First-principles data

| crystal | space group | system | functional | remark | result | experiment |
|---|---|---|---|---|---|---|
| TiNbWCo₉ | Amm2 | aluminum-for-cobalt substitution (next to 8 Co, 2 Nb and 2 W), 1 in 18 | PBEsol | doubtful: it relaxed to a cell whose proportions differ from the given one's by over 8% | substitution energy -0.33 eV | - |
| Sc₂Sb(101) surface | P4/nmm | 14.7 Å film | r²SCAN | - | surface energy γ 1.54 J/m² | - |
| Ca₄Ag₂InGa | R3̄m | mercury-for-gallium substitution, 1 in 4 | r²SCAN | - | unit cell dimension a 5.269 Å; c lattice constant 25.79 Å; average distance from the dopant site to its 8 nearest neighbors 3.230 Å; ΔV_atom/V_atom 0.528 % | - |
| Al₂BP₃(100) surface | Imm2 | 3.6 Å film | HSE06 | - | nearest-neighbor distance averaged over all atoms 2.031 Å; film thickness t from the outermost nuclear positions 2.059 Å; minimum atomic pair distance r_min 1.883 Å | - |
| RaCa₂Sb₂(101̄1) surface | P3̄m1 | 11.9 Å film | SCAN | doubtful: it includes the strain energy of another functional's geometry | surface energy γ 0.41 J/m² | - |
| Si6CGe5 | P1 | - | r²SCAN | - | unit cell dimension a 5.333 Å; length of lattice vector b 6.516 Å; c lattice constant 7.564 Å | - |
| 2H-CuAlO₂ | P6₃/mmc | iron-for-aluminum substitution, 1 in 8 | r²SCAN | - | substitution energy 4.59 eV | - |
| rutile RuO₂(100) surface | - | 4.5 Å film | PBEsol | - | workfunction 5.42 eV | RuO2 (tetragonal, P42/mnm): work function 5.2 eV |
| Al₈C₃N₄ | R3̄m | antimony-for-aluminum substitution (next to 3 C), 1 in 24 | HSE06 | - | near-Fermi-level density of states (DOS, window half-width ≈ 0.4 eV) 0.091 states/eV per atom | - |
| AuI | Cmme | tellurium-for-iodine substitution, 1 in 16 | r2SCAN+D3(BJ) | - | total spin magnetic moment of the cell 1 Bohr magnetons; maximum local spin moment 0.408 Bohr magnetons | - |
| Au₃Cu₃Ga(0001) surface | P6₃/m | 11.2 Å film | PBEsol | - | surface energy γ 1.09 J/m² | - |
| Ni5Al | - | (010) film, about 11 Å thick ({110} on the underlying cubic axes) | PBEsol | - | near-Fermi-level density of states (DOS, window half-width ≈ 0.2 eV) 1.322 states/eV per atom; degree of spin polarisation around E_F -55.13 %; maximum local spin moment 0.397 Bohr magnetons | - |
| Te₄O₄Se₃S | Cm | - | r2SCAN+D3(BJ) | - | electron band mass 0.25 mₑ | - |
| Ca2Pd2Ag | Immm | - | PBEsol | - | near-Fermi-level density of states (DOS, window half-width ≈ 0.2 eV) 0.331 states/eV per atom | - |
| La₄CuZn | P4/mmm | neutral antisite lanthanum on the zinc sublattice, 24-atom cell, from the pure elements | HSE06 | doubtful: it includes the strain energy of another functional's geometry | E_form 1.83 eV | - |
| Si | P21/m | (001) surface, 15.7 Å film, hydrogen-capped | HISS | - | electron affinity (EA) 3.56 eV | - |
| BaMg2P2O8 | P-3 | - | PBEsol | - | computed E_gap 4.91 eV | - |
| ZrSeTe | Cm | sheet, 2 layers | r2SCAN+rVV10 | - | near-Fermi-level density of states (DOS, window half-width ≈ 0.2 eV) 0.128 states/eV per atom | - |
| chalcopyrite CuAlSe₂ | I4̄2d | palladium-for-copper substitution, 1 in 16 | HSE06 | - | substitution energy 0.82 eV | - |
| Fe₂Ni₇ | P3̄1m | - | HSE06 | - | maximum local spin moment 3.286 Bohr magnetons | - |
| Rb2VCl4Br2 | I4/mmm | (100) surface, 10.6 Å film | HISS | - | net magnetization 0.11 μ_B/atom | - |
| RbFe₂Te₃ | C222₁ | manganese-for-iron substitution, 1 in 8 | HSE06 | doubtful: the cells may differ in a second way, such as a distortion that only some of them made, so their differences needn't come from the stated change | near-Fermi-level density of states (DOS, window half-width ≈ 0.4 eV) 0.008 states/eV per atom | - |
| Sr₂NH | Fd3̄m | - | LDA | - | polycrystalline longitudinal elastic wave velocity v_l 4.910 km/s; polycrystalline shear wave velocity 2.993 km/s; θ_D from elastic constants 372.8 K | - |
| Li₂CdCoN₂ | Cm | - | PBEsol | - | near-Fermi-level density of states (DOS, window half-width ≈ 0.4 eV) 0.499 states/eV per atom; isotropic Poisson ratio (VRH) 0.319; polycrystalline longitudinal elastic wave velocity v_l 4.679 km/s; polycrystalline shear wave velocity 2.411 km/s; θ_D from elastic constants 361.5 K | - |
| La₇In | Fm3̄m | neutral antisite indium on the lanthanum sublattice (next to 2 In and 10 La), 32-atom cell, La-rich | r2SCAN+SOC | - | E_form 0.49 eV | - |
| Cs2CoS2F | P-3m1 | neutral Co-on-S antisite, 24-atom cell | r²SCAN | doubtful | average nearest-neighbor outward relaxation at the defect site 0.218 Å; largest host-atom relaxation distance 0.332 Å | - |
| MnNiN2 | I-42d | - | HSE12 | - | near-Fermi-level density of states (DOS, window half-width ≈ 0.4 eV) 0.460 states/eV per atom | - |
| SrBiF5 | C2/c | (110) surface, 8.4 Å film | WC | - | electron affinity (EA) 2.09 eV | - |
| Cs₂PtSSe | Imm2 | rubidium-for-cesium substitution, 6.25% Rb | HISS+SOC | - | computed largest E_g near the Fermi energy 2.664 eV; computed gap between the highest occupied and lowest unoccupied levels 2.664 eV | - |
| L12 TaCo₃ | Pm3̄m | aluminum-for-tantalum substitution, 1 in 8 | MACE-MPA-0 (machine-learned potential) | - | substitution energy 0.20 eV | - |
| NaCl-type ThC | - | oxygen-for-carbon substitution, 1 in 16 | PBEsol | doubtful | substitution energy -5.89 eV | - |
| YPtP | P-6m2 | (11-20) surface, 6.1 Å film | PBEsol | - | workfunction 4.08 eV | - |